We ran optB88-vdW on rhombohedral Sb in R-3m (+2% biaxial strain in the (0001) plane, other dimensions held) (remark: doubtful) and found that its N(E) within ~0.2 eV of EF is 0.055 states/eV per atom.
When gamma-TiAl in P4/mmm (+1% uniaxial strain along [110]) is calculated with DFT (PBEsol), the unit cell dimension a is 2.803 Å, the lattice parameter c is 4.029 Å, the theoretical density is 3.926 g/cm3, the mean nearest-neighbor separation is 2.803 Å, the shortest Al nearest-neighbour distance is 2.803 Å and the maximum first-shell Al–neighbour separation r_max is 2.836 Å. In experiments on TiAl (tetragonal P4/mmm), a = 2.826, c = 4.074 Å (phase in multiphase Dy-doped Ti-Al alloy, XRD Rietveld refinement). In experiments on unstrained TiAl (γ, L1_0, P4/mmm), the density is 3.837 g/cm³.